With r2SCAN+U, we obtain for Cs1 F3 Fe1 (Cmmm) a calculated band gap of 3.36 eV. With HSE, we obtain for M'-LuTaO4 (P2/c) a calculated band gap of 5.75 eV. Calculations on Ca1 Li1 P7 (P213) with DD-r2SCANH yield a calculated band gap of 3.84 eV. With HSE, we obtain for In1 K1 Sc2 Se4 (P-6m2) a calculated band gap of 1.47 eV.